First-principles data

Q: What does r²SCAN+rVV10 give for K₂ZnN₄ (space group P2/m)?
A: The mass density is 2.41 g/cc, the energy relative to competing phases is 144 meV/atom and the energy of cohesion is 3.34 eV/atom.

Q: What does r²SCAN+U give for SrNiO₃ (strontium nickelate) (space group Pnma)?
A: The mass density is 5.36 g/cc and the energy relative to competing phases is -49 meV/atom.